First-principles data

compound  space group  theory  result  experiment
Ba2AgScO4  P4/mmm  DFT (r2SCAN)  mass density 5.71 g/cm³; formation energy ΔE$_{cp}$ relative to the most competing phases -12 meV atom⁻¹; cohesive energy per atom 5.49 eV atom⁻¹  -
Zn$_9$Mg$_{17}$CuO$_{27}$  Cm, No. 8  DFT (r2SCAN)  mass density 4.87 g/cm³; formation energy ΔE$_{cp}$ relative to the most competing phases 44 meV atom⁻¹; cohesive energy per atom 4.68 eV atom⁻¹  -
sulvanite-type copper tantalum telluride  -  r2SCAN+rVV10  mass density 7.12 g/cm³; formation energy ΔE$_{cp}$ relative to the most competing phases -70 meV atom⁻¹; cohesive energy per atom 4.14 eV atom⁻¹  -
calcium ferrite-type magnesium aluminium oxide  Pnma, No. 62  DFT (r2SCAN)  mass density 3.95 g/cm³; formation energy ΔE$_{cp}$ relative to the most competing phases 90 meV atom⁻¹; cohesive energy per atom 6.06 eV atom⁻¹  MgAl2O4 (Fd-3m): cohesive energy 6.101 eV per atom; MgAl2O4 (spinel, Fd-3m): density 3.55 g/cm³ (given as specific gravity)
spinel SnInCuS$_4$  Imma, No. 74  r2SCAN+rVV10  mass density 4.92 g/cm³; formation energy ΔE$_{cp}$ relative to the most competing phases -27 meV atom⁻¹; cohesive energy per atom 3.81 eV atom⁻¹  SnInCuS4 (cubic, Fd-3m): density 4.906 g/cm³ (calculated from X-ray cell)
SnCaBa  Pnma, No. 62  r2SCAN+rVV10  mass density 4.37 g/cm³; formation energy ΔE$_{cp}$ relative to the most competing phases -58 meV atom⁻¹; cohesive energy per atom 3.48 eV atom⁻¹  -
BiCa$_2$Na$_3$O$_6$  Fddd, No. 70  DFT (r2SCAN)  mass density 4.72 g/cm³; formation energy ΔE$_{cp}$ relative to the most competing phases -31 meV atom⁻¹; cohesive energy per atom 4.34 eV atom⁻¹  -
Lu2O2S  P-3m1  r2SCAN+D4  mass density 9.02 g/cm³; formation energy ΔE$_{cp}$ relative to the most competing phases -101 meV atom⁻¹  density 9.02 g/cm³ (hexagonal)
Nb3Te4S2  C2/m  vdW-DF3-opt2  mass density 6.53 g/cm³; formation energy ΔE$_{cp}$ relative to the most competing phases 47 meV atom⁻¹; N(E$_F$) 0.31 per eV per atom  -
AgCsTeS$_3$  P2$_1$3, No. 198  r2SCAN+rVV10  mass density 3.92 g/cm³; formation energy ΔE$_{cp}$ relative to the most competing phases 43 meV atom⁻¹; cohesive energy per atom 3.10 eV atom⁻¹  -
Zn$_5$Cu$_2$Rh  P4/mmm, No. 123  r2SCAN+rVV10  mass density 9.02 g/cm³; formation energy ΔE$_{cp}$ relative to the most competing phases 30 meV atom⁻¹; cohesive energy per atom 3.03 eV atom⁻¹; N(E$_F$) 0.34 per eV per atom  -
Cd4ZnTe5  R3m  DFT (r2SCAN)  mass density 5.66 g/cm³; formation energy ΔE$_{cp}$ relative to the most competing phases 14 meV atom⁻¹; cohesive energy per atom 2.26 eV atom⁻¹  -
LaSbOSe$_2$  P4/nmm, No. 129  optB86b-vdW  mass density 6.01 g/cm³; formation energy ΔE$_{cp}$ relative to the most competing phases -9 meV atom⁻¹  -
Ba4Nb4O11  P4/mmm  DFT (r2SCAN)  mass density 6.61 g/cm³; formation energy ΔE$_{cp}$ relative to the most competing phases 83 meV atom⁻¹; cohesive energy per atom 6.36 eV atom⁻¹; N(E$_F$) 0.22 per eV per atom  -
Mn$_2$Zr  P6$_3$/mmc, No. 194  DFT (r2SCAN)  mass density 6.69 g/cm³; formation energy ΔE$_{cp}$ relative to the most competing phases -69 meV atom⁻¹; cohesive energy per atom 4.21 eV atom⁻¹; N(E$_F$) 0.49 per eV per atom  -
Ru$_2$SiB$_2$  I4/mmm, No. 139  DFT (r2SCAN)  mass density 8.10 g/cm³; formation energy ΔE$_{cp}$ relative to the most competing phases -6 meV atom⁻¹; cohesive energy per atom 6.37 eV atom⁻¹; N(E$_F$) 0.17 per eV per atom  -